Simulation summary

Al$_{3}$PdZr$_{2}$ (R$\bar{3}$m), $\mathrm{Nb_{Zr}}$ defect, 1-in-8 replacement / optB88-vdW (remark: doubtful: it includes the strain energy of another functional's geometry) / substitutional energy: 0.55 eV
Ga$_{3}$InSe$_{3}$S, $\mathrm{Fe_{Ga}}$ defect (next to 1 In, 1 S and 2 Se) in a sheet, 1-in-12 replacement / HSE06 / substitutional energy: 0.96 eV
AlSc$_{4}$YN$_{6}$ (Pmmm), $\mathrm{In_{Sc}}$ defect (site 1 of 2), 1-in-8 replacement / BEEF-vdW (remark: doubtful: it includes the strain energy of another functional's geometry) / substitutional energy: 4.49 eV
L10 IrV, $\mathrm{As_{Ir}}$ defect, 1-in-16 replacement / HSE06 / substitutional energy: 0.05 eV